Simulation summary

r2SCAN+rVV10 run on fluorinated w-ZnO(10-10) (11.9 F/nm²), ligand transfer F* + WCl6 → Cl* + WFCl5, which hands Cl to a top Zn atom (originally bonded to 4 F and 1 O), surface area of 1.34 nm² per cell (remark: the surface is metastable, as it has a lower form) finished: length of the new Cl-Zn bond in the product = 2.29 Å